Computed values

crystal & space group & functional & shortest Ta–neighbor distance in the first coordination shell [angstrom] & longest Ta–neighbour distance in the first coordination sphere [angstrom] \\
\hline
double perovskite LiLa2TaO6 & - & HSE06 & 1.978 & 1.992 \\
Ta2SnO6 & C2/c & HSE06 & 1.865 & 2.144 \\
Ba2BiTaO6 & C2/m & HSE06 & 1.993 & 1.994 \\
TaTiSi3C5 & Cm, No. 8 & r²SCAN & 2.061 & 2.071 \\
baddeleyite-type TaNO & - & HSE06 & 2.008 & 2.161 \\
Ta5Ag3 & C2/m & r²SCAN & 2.638 & 3.432 \\
SnTaO3 & C2, No. 5 & r²SCAN & 1.930 & 2.021 \\
BaTa2Se2S4 & Cm & HSE06 & 2.248 & 2.831 \\
Nb2TaV2Al & C2/m, No. 12 & r²SCAN & 2.535 & 3.079 \\
ordered TiTaSe3.5Te0.5 & Pm, No. 6 & r2SCAN+D3(BJ) & 2.593 & 2.608 \\
ZrTaSn2S8 & P2/m & r2SCAN+D3(BJ) & 2.449 & 2.488 \\
Ba2CaTaO6 & C2/m & r²SCAN & 1.989 & 1.990 \\